Simulation summary

At the r2SCAN+rVV10//rev-vdW-DF2 level, Rh(cyclo[C(CHCH3)CHCHCHCH]) adsorbed on Rh(111) precovered with 4.0 N per nm² (cell cross-section 1.01 nm^2) (remark: the same calculation in rev-vdW-DF2 missed its lab check on clean surfaces; the slab's lower magnetic state isn't used) shows a formation energy, ΔE_form, using solid Rh, CH4 gas and H2 gas as references of 7.05 eV.
According to HSE, a vacancy of P beside a vacancy of P across the layer in free-standing monolayer phosphorene (remark: such values missed their lab check) has a (0/-) level relative to the valence band maximum of 1.77 eV, a (0/-) level's depth below the conduction band minimum of -0.17 eV and a (0/-1) charge transition level relative to the vacuum level of -3.69 eV.
According to rev-vdW-DF2, atomic Ru adsorbed on Al-terminated RuAl(100) has a d(Ru_ads–Al_surf), shortest of 2.46 Å and a d_min(Ru_ads-Ru_surf) of 2.99 Å.
According to rev-vdW-DF2//r2SCAN+rVV10, AlMe3 adsorbed on hydroxylated α-Al2O3(0001), with 5.1 terminal OH and 5.1 bridging OH per nm² (molecular adsorption, coverage 0.73 nm⁻²) (remark: not checked against measurements; counts from the monomer, though the vapour can be largely dimers) has an adsorbate binding energy Eb (more negative = stronger binding) of -1.21 eV.
At the LAK level, an O vacancy in a stack of amorphous Al2O3 between TaN(001) electrodes (2.1 Å from the electrode's outer plane at interface 2, at a site bonded to 3 Al + 1 Ta, 8.0×10¹³ per cm²) (remark: one site in one model; the defect moves or rebonds away from this site; another form of the defect shifts it differently; only its sign was checked against measurements) shows a shift in electron barrier height (positive if the EWF increases) of 0.30 eV.
According to r2SCAN + T-matrix and Boltzmann transport, a W_Ga center in ZnInGaO4 (zinc indium gallium oxide) [R3m] (ordered structure, +3 charge state, defect concentration 1×10²⁰ cm⁻³, electron-phonon scattering neglected) (remark: this method missed its lab check on dopants that give free carriers; the real, disordered material conducts heat much less well) has an average defect scattering rate of 0.5 THz phonons from mass contrast alone of 0.016 ns⁻¹, an average defect scattering rate of 1 THz phonons from mass contrast alone of 0.27 ns⁻¹, an average defect scattering rate of 1.5 THz phonons from mass contrast alone of 1.8 ns⁻¹, an average defect scattering rate of 2 THz phonons from mass contrast alone of 7.2 ns⁻¹, an average defect scattering rate of 3 THz phonons from mass contrast alone of 16 ns⁻¹ and an average defect scattering rate of 4 THz phonons from mass contrast alone of 45 ns⁻¹.
According to unimolecular rate theory on r2SCAN-D4//PBE0-D3(BJ), gaseous SiI3N(C(CH3)(NCH3))(CH3) (10 Pa diluted in 100 Pa N2) (remark: the same calculation in ωB97M-V missed its lab check on main-group rates; faster routes may be missing) has a log10 of an upper bound on the summed rates of all one-step unimolecular decomposition channels in s⁻¹ at 100 °C of -17.4, a log10 of an upper bound on the summed rates of all one-step unimolecular decomposition channels in s⁻¹ at 200 °C of -10.0, a log10 of an upper bound on the summed rates of all one-step unimolecular decomposition channels in s⁻¹ at 300 °C of -5.2, a log10 of an upper bound on the summed rates of all one-step unimolecular decomposition channels in s⁻¹ at 400 °C of -1.8 and a temperature for an upper-limit total one-step unimolecular decomposition rate of 0.01 s⁻¹ of 395 °C.
At the ωB97M-V/C-PCM//B3LYP-D4 level, the wet-chemical oxidation of the Ge-Ge bond in a GeH(GeH3)2-GeH3 cluster representing germanium by aqueous HO2⁻ (extra explicit H2O: 3, etchant: 1 mol/L, mechanism: one-step oxidation) (remark: this method missed its lab check; ωB97M-V's barriers for Ge and SiGe are far above those from measured etch rates) shows a ΔG‡ at 25 °C (maximum rise in G from the reactants or any prior minimum) of 110.3 kJ mol⁻¹ and a per-bond log10 TST rate (rate in s⁻¹) for 1 M etchant at T = 25 °C of -6.5.
At the HSE level, an O vacancy in amorphous In-Ga-Zn oxide (In:Ga:Zn = 1:3:6) (154-atom sample no. 4) (remark: a learned potential made the glass; not checked against measurements; the RPA puts such levels lower in energy; corrected for the glass's own relaxation) shows a (+2/0) charge transition level below the conduction band minimum, between the most stable site of each charge state of 0.05 eV.
At the r2SCAN+rVV10//rev-vdW-DF2 level, CC(O)CHCO(a) → OCCHCO(a) + C(a) on the cobalt (0001) surface (remark: not checked against measurements) shows a reaction energy for separately adsorbed reactants and products of 0.21 eV.
According to r2SCAN+rVV10, wurtzite Al0.67Sc0.33N with Be on 12.5% of the cation sites and compensating vacancies on 4.17% of the N sites (zero stress, one Al26Sc16Be6N46 special quasirandom structure (SQS)) has an effective coordination number (ECN) of N of 3.6 and a d_mean(N), bond length of 1.906 Å.
At the r²SCAN level, half-Heusler MgPtSb (remark: not checked against measurements) shows a Mg s-orbital share of the PDOS at EF of 2 %, a Mg-p fraction of the projected DOS at the Fermi energy of 5 %, a Pt s-orbital share of the PDOS at EF of 3 %, a Pt-p fraction of the projected DOS at the Fermi energy of 9 %, a Pt d contribution to the projected density of states at the Fermi level of 25 % and a Sb s-orbital share of the PDOS at EF of 3 %.
According to r²SCAN, La on Ir's site at the coherent twin boundary on (111) in Ir [Fm-3m] (remark: not checked against measurements; the reference site may not be converged) has an E_seg at the site nearest the fault plane, negative for binding of -0.089 eV and a minimum segregation energy among sites near the fault, negative if attractive of -0.226 eV.
At the PBEsol at r2SCAN's lattice level, N on O's site next to S on O's site in α-quartz SiO2 [P3221] (charge +1, C1 symmetry, local vibrational mode: the only one, in a phonon gap) (remark: its lab check passed, but had no case like this) shows a ν_harm of 927 1/cm.
At the r²SCAN level, heavily doped InAs (F-43m) with 1.56% substitution of In by Mg ([Mg] = 2.8×10²⁰ cm⁻³) (periodic impurity array (q = 0), undoped r2SCAN+rVV10 latt. params., w/o SOC) (remark: not checked against measurements) shows a valence band maximum minus Fermi energy for the pristine crystal with an equal number of holes in the rigid-band picture of 0.115 eV and a D(EF) for rigid bands of the pure host at matched hole density of 3.7e+21 per eV per cm³.
At the PBE0-D3(BJ)/SMD//B3LYP-D4 level, H2O + Ge(SiH3)3(OSiH3) → Ge(OH)(SiH3)2(OSiH3) + SiH4 (in water) (pure water as a continuum only, non-dissociated solutes at 1 mol/L) (remark: checked against only a few measurements) shows a Gibbs free energy of reaction at 25 °C of -7.5 kJ mol⁻¹.
According to rev-vdW-DF2, an adlayer of CHC on Si-terminated CoSi2(111) (1.12 nm² cell) (remark: not checked against measurements; the surface itself rearranges; at best metastable in rev-vdW-DF2; may be far too high, as forms that rebuild the surface were set aside) has an integral formation energy per adsorbate at 13.5 nm⁻², CH4(g)/H2(g) references of 3.90 eV.
According to r²SCAN, Sn at the Σ19 (116)[1-10] symmetric tilt grain boundary in bcc Mo (solute at the Mo site with the most free volume, 1 atom per 0.61 nm²) (remark: this method missed its lab check) has a ΔE_seg (bulk Mo substitutional reference, negative = exothermic segregation) of -1.16 eV.
At the r2SCAN+rVV10 level, wurtzite-structure Al0.75Sc0.25N with 8.33% of its cation sites occupied by B (zero stress, one Al32Sc12B4N48 special quasirandom structure (SQS)) shows an effective coordination number (ECN) of Al of 3.9, a d_mean(Al), bond length of 1.897 Å, an effective coordination number (ECN) of B of 2.9, a d_mean(B), bond length of 1.507 Å, an effective coordination number (ECN) of Sc of 4.0 and a d_mean(Sc), bond length of 2.073 Å.
At the B2GP-PLYP-D3(BJ)//ωB97X-D3(BJ) level, the gas-phase dissociative electron attachment e⁻ + In(EtCp)Me → In(EtCp) + CH3⁻ (remark: not checked against measurements) shows a thermochemical threshold at 0 K of 0.19 eV.
At the r2SCAN-D4/SMD//B3LYP-D4 level, the aqueous reaction in which the HO2⁻ anion oxidizes the silicon–germanium bond of the SiGe model cluster Si(GeH3)3-GeH3 (3 additional explicit water molecules, 1 M etchant, stepwise oxidation) (remark: this method missed its lab check; ωB97M-V's barriers for Ge and SiGe are far above those from measured etch rates) shows a ΔG‡ at 25 °C (maximum rise in G from the reactants or any prior minimum) of 41.7 kJ mol⁻¹ and a per-bond log10 TST rate (rate in s⁻¹) for 1 M etchant at T = 25 °C of 5.5.
According to ωB97M-V/C-PCM//B3LYP-D4, the aqueous-phase reaction of HF with Si(SiH3)2(OH)-SiH3 (Si cluster model) that breaks the Si-Si bond (1 further explicit water, etchant at 1 mol/L, associative path) (remark: this method missed its lab check; the change with temperature is unreliable; a lower path may exist) has a per-bond log10 TST rate (rate in s⁻¹) for 1 M etchant at T = 80 °C of -12.4.
According to r2SCAN-D4/SMD//B3LYP-D4, the aqueous cleavage of the Si-N bond of Si(OH)3-N(SiH3)2 (a cluster model of silicon nitride) by NH2O⁻ (3 further explicit waters, etchant at 1 mol/L, associative path) (remark: this method missed its lab check; ωB97M-V's Si-N barriers are far below those from measured etch rates) has a ΔG‡ at 25 °C (maximum rise in G from the reactants or any prior minimum) of 71.0 kJ mol⁻¹ and a per-bond log10 TST rate (rate in s⁻¹) for 1 M etchant at T = 25 °C of 0.4.
At the transition-state theory on r2SCAN+rVV10 level, butanoic acid adsorbed on clean W(110) (simulation cell cross-section 1.13 nm²) (remark: the adsorbed molecule has a nearly broken bond) shows an Arrhenius activation energy for molecular desorption (250 °C) of 2.24 eV, a log10 A (s⁻¹), molecular desorption, 250 °C of 18.9, a log10 k_des (k_des in s⁻¹) for desorption of the intact molecule at 150 °C of -7.8, a log10 k_des (k_des in s⁻¹) for desorption of the intact molecule at 250 °C of -2.7, a log10 k_des (k_des in s⁻¹) for desorption of the intact molecule at 350 °C of 0.8 and a log10 k_des (k_des in s⁻¹) for desorption of the intact molecule at 450 °C of 3.2.